DFT results

CdI2-type silicon disulfide (No. 164)
functional: r²SCAN+rVV10
shear modulus: 32 GPa
Young's modulus: 79 GPa

P2O5 (Fdd2)
functional: r2SCAN meta-GGA
shear modulus: 25 GPa
Young's modulus: 64 GPa
observed: P2O5 (amorphous): shear modulus 12.1 GPa, Young's modulus 31.1 GPa

La6Al11NbO28 (C2)
functional: r2SCAN meta-GGA
shear modulus: 54 GPa
Young's modulus: 144 GPa

ordered Mg₀.₅Cd₀.₅Te (No. 115)
functional: r²SCAN+rVV10
shear modulus: 13 GPa
Young's modulus: 36 GPa

LiLa2MoO6 (P21/c)
functional: r²SCAN+U
shear modulus: 52 GPa
Young's modulus: 133 GPa

Mo₃MgK₄O₁₂ (No. 2)
functional: r2SCAN meta-GGA
shear modulus: 14 GPa
Young's modulus: 35 GPa

Sc₂Pt₂O₇ (No. 227)
functional: r2SCAN meta-GGA
shear modulus: 116 GPa
Young's modulus: 297 GPa

SnP₂S₆ (No. 146)
functional: r²SCAN+rVV10
shear modulus: 17 GPa
Young's modulus: 42 GPa

delafossite copper indium oxide
functional: r2SCAN meta-GGA
shear modulus: 40 GPa
Young's modulus: 109 GPa

spinel iron orthogermanate
functional: r²SCAN+U
shear modulus: 65 GPa
Young's modulus: 174 GPa

TbLi₃Te₃ (No. 148)
functional: r2SCAN meta-GGA
shear modulus: 19 GPa
Young's modulus: 47 GPa

InTeBr (No. 14)
functional: r²SCAN+rVV10
shear modulus: 9 GPa
Young's modulus: 23 GPa

1T-HfTe2 (P-3m1)
functional: r²SCAN+D4
shear modulus: 19 GPa
Young's modulus: 45 GPa

CeBa₃Se₇ (No. 44)
functional: r²SCAN+rVV10
shear modulus: 20 GPa
Young's modulus: 52 GPa

SnY₂Se (No. 63)
functional: r2SCAN meta-GGA
shear modulus: 40 GPa
Young's modulus: 101 GPa

EuRu2As2 (I4/mmm)
functional: r2SCAN meta-GGA
shear modulus: 50 GPa
Young's modulus: 123 GPa

Ag₃SmTe₃ (No. 148)
functional: r²SCAN+rVV10
shear modulus: 15 GPa
Young's modulus: 40 GPa

Heusler AlMnRh₂
functional: r2SCAN meta-GGA
shear modulus: 94 GPa
Young's modulus: 243 GPa

Sc₆Sb₅Te (No. 12)
functional: r2SCAN meta-GGA
shear modulus: 43 GPa
Young's modulus: 107 GPa

Li₂SiS₃ (No. 9)
functional: r²SCAN+rVV10
shear modulus: 18 GPa
Young's modulus: 48 GPa

Zn₃Tm (No. 62)
functional: r2SCAN meta-GGA
shear modulus: 49 GPa
Young's modulus: 124 GPa

Cd₄PtSr (No. 187)
functional: r2SCAN meta-GGA
shear modulus: 24 GPa
Young's modulus: 63 GPa

ScHf2N2 (Immm)
functional: r2SCAN meta-GGA
shear modulus: 113 GPa
Young's modulus: 280 GPa

Be₅Fe (No. 216)
functional: r2SCAN meta-GGA
shear modulus: 126 GPa
Young's modulus: 284 GPa

Ga₃IrY₃ (No. 12)
functional: r2SCAN meta-GGA
shear modulus: 47 GPa
Young's modulus: 120 GPa

Ta₂Ti₃C₄ (No. 12)
functional: r2SCAN meta-GGA
shear modulus: 165 GPa
Young's modulus: 400 GPa

SbAsTe₃ (No. 11)
functional: r²SCAN+rVV10
shear modulus: 16 GPa
Young's modulus: 40 GPa

PdSiS₃ (No. 12)
functional: r2SCAN meta-GGA
shear modulus: 8 GPa
Young's modulus: 21 GPa

SnAl₂Te (No. 122)
functional: r2SCAN meta-GGA
shear modulus: 26 GPa
Young's modulus: 66 GPa

NiAg₂O₂ (No. 12)
functional: r2SCAN meta-GGA
shear modulus: 39 GPa
Young's modulus: 107 GPa

C15 Rh₂Y
functional: r2SCAN meta-GGA
shear modulus: 67 GPa
Young's modulus: 176 GPa

Zr2TiC3 (Immm)
functional: r2SCAN meta-GGA
shear modulus: 171 GPa
Young's modulus: 412 GPa